Calculated properties

A neutral gallium self-interstitial in TiCoGa5 (No. 123) (28-atom supercell) was studied in DFT-PBE, where its maximum host-atom displacement equals 0.183 Å.

Within DFT-PBEsol, a neutral tellurium self-interstitial in B1 PbTe (32-atom supercell) is found to have a maximum host-atom displacement of 1.308 Å.